{"formula": "amorphous SiO₂ structure of typical density obtained via bond-switching moves", "case": "reaction Si-O + H2O → Si-OH + H-O of one molecule with one Si-O bond, at one 1.61 Å bond picked as typical, with the attacked Si bonded to 4 O, and the leaving O to 2 Si at an angle of 166° to the bond, with the molecule beside it, before it reacts", "xc": "r2SCAN+rVV10", "remark": "the glass is a bond-switching model", "Si–O distance (attacked atom to leaving atom) [angstrom]": 1.60, "distance of the molecule's oxygen atom from the attacked silicon atom [angstrom]": 5.00, "interatomic distance between the reacting molecule's O and the migrating H [angstrom]": 0.97, "interatomic distance between the departing O and the migrating H [angstrom]": 4.05}
{"formula": "organosilicate glass (SiCOH) with CH3/Si = 1/3 (Si₃₀C₁₀O₅₅H₃₀ model)", "case": "reaction Si-O + NH3 → Si-NH2 + H-O of one molecule with one Si-O bond, at one 1.61 Å bond picked as typical, with the attacked Si bonded to 4 O, and the leaving O to 2 Si at an angle of 132° to the bond, with the molecule beside it, before it reacts", "xc": "r2SCAN+rVV10", "remark": "the glass is a bond-switching model", "Si–O distance (attacked atom to leaving atom) [angstrom]": 1.61, "distance of the molecule's nitrogen atom from the attacked silicon atom [angstrom]": 4.03, "interatomic distance between the reacting molecule's N and the migrating H [angstrom]": 1.02, "interatomic distance between the departing O and the migrating H [angstrom]": 3.18}
{"formula": "non-crystalline SiO₂ with 1 mol of OH per 6 mol of Si (simulation cell Si₃₆O₇₅H₆)", "case": "reaction Si-O + H2O → Si-OH + H-O of one molecule with one Si-O bond, at one 1.63 Å bond picked for a low transition state, with the attacked Si bonded to 4 O, and the leaving O to 2 Si at an angle of 138° to the bond, in the product", "xc": "r2SCAN+rVV10", "remark": "the glass is a bond-switching model", "Si–O distance (attacked atom to leaving atom) [angstrom]": 2.63, "distance of the molecule's oxygen atom from the attacked silicon atom [angstrom]": 1.65, "interatomic distance between the reacting molecule's O and the migrating H [angstrom]": 1.65, "interatomic distance between the departing O and the migrating H [angstrom]": 0.98}
{"formula": "Si₂N₂O with an amorphous structure", "case": "reaction Si-O + H2O → Si-OH + H-O of one molecule with one Si-O bond, at one 1.67 Å bond picked for a low product, with the attacked Si bonded to 2 O and 2 N, and the leaving O to 2 Si at an angle of 89° to the bond, with the molecule beside it, before it reacts", "xc": "r2SCAN+rVV10", "remark": "a learned potential made the glass", "Si–O distance (attacked atom to leaving atom) [angstrom]": 1.68, "distance of the molecule's oxygen atom from the attacked silicon atom [angstrom]": 1.94, "interatomic distance between the reacting molecule's O and the migrating H [angstrom]": 0.98, "interatomic distance between the departing O and the migrating H [angstrom]": 2.57}
{"formula": "methyl-terminated OSG (SiCOH) with Me/Si ≈ 0.67 (Si₂₇C₁₈O₄₅H₅₄ cell)", "case": "reaction Si-O + HF → Si-F + H-O of one molecule with one Si-O bond, at one 1.63 Å bond picked as typical, with the attacked Si bonded to 3 O and 1 C, and the leaving O to 2 Si at an angle of 145° to the bond, in the product", "xc": "r2SCAN+rVV10", "remark": "the glass is a bond-switching model", "Si–O distance (attacked atom to leaving atom) [angstrom]": 3.11, "distance of the molecule's fluorine atom from the attacked silicon atom [angstrom]": 1.60, "interatomic distance between the reacting molecule's F and the migrating H [angstrom]": 3.02, "interatomic distance between the departing O and the migrating H [angstrom]": 0.97}
{"formula": "fluorinated silica glass (SiOF) at 7 at.% F (simulated as Si₃₆F₈O₆₈)", "case": "reaction Si-O + HF → Si-F + H-O of one molecule with one Si-O bond, at one 1.63 Å bond picked as typical, with the attacked Si bonded to 4 O, and the leaving O to 2 Si at an angle of 130° to the bond, in the product", "xc": "r2SCAN+rVV10", "remark": "the glass is a bond-switching model", "Si–O distance (attacked atom to leaving atom) [angstrom]": 2.89, "distance of the molecule's fluorine atom from the attacked silicon atom [angstrom]": 1.59, "interatomic distance between the reacting molecule's F and the migrating H [angstrom]": 2.66, "interatomic distance between the departing O and the migrating H [angstrom]": 0.97}
{"formula": "Si₃₂C₁₆O₄₈H₃₂ model of organosilicate glass (SiCOH) in which one bridge in four is CH₂", "case": "reaction Si-O + NH3 → Si-NH2 + H-O of one molecule with one Si-O bond, at one 1.62 Å bond picked as typical, with the attacked Si bonded to 4 O, and the leaving O to 2 Si at an angle of 144° to the bond, with the molecule beside it, before it reacts", "xc": "r2SCAN+rVV10", "remark": "the glass is a bond-switching model", "Si–O distance (attacked atom to leaving atom) [angstrom]": 1.63, "distance of the molecule's nitrogen atom from the attacked silicon atom [angstrom]": 2.74, "interatomic distance between the reacting molecule's N and the migrating H [angstrom]": 1.02, "interatomic distance between the departing O and the migrating H [angstrom]": 2.78}
{"formula": "a-SiOCN containing 11 at.% H (Si₄₀O₄₀N₁₈C₁₀H₁₄ cell)", "case": "reaction Si-O + HF → Si-F + H-O of one molecule with one Si-O bond, at one 1.65 Å bond picked for a low transition state, with the attacked Si bonded to 1 O, 2 N and 1 C, and the leaving O to 2 Si at an angle of 121° to the bond, in the product", "xc": "r2SCAN+rVV10", "remark": "the glass is a bond-switching model", "Si–O distance (attacked atom to leaving atom) [angstrom]": 3.69, "distance of the molecule's fluorine atom from the attacked silicon atom [angstrom]": 1.61, "interatomic distance between the reacting molecule's F and the migrating H [angstrom]": 1.83, "interatomic distance between the departing O and the migrating H [angstrom]": 0.96}